r2SCAN with HSE06 band edges run on Cu1 S7 Sn1 Tb3 (space group P63, hexagonal), antimony substituting for tin finished: emission width at 300 K (electron capture at charge +1) = 0.44 eV
DD-RSH-CAM run on In2 O4 Sr1 (space group Pnma, orthorhombic), oxygen-site vacancy, direct coordinates 0.48 0.25 0.28, Wyckoff symbol 4c (remark: further charges may be stable) finished: emission width at 300 K (hole capture at charge +1) = 0.58 eV
r2SCAN+rVV10 with HSE06 band edges run on chalcopyrite CuGaTe2, nickel substituting for copper finished: emission width at 300 K (hole capture at charge -1) = 0.17 eV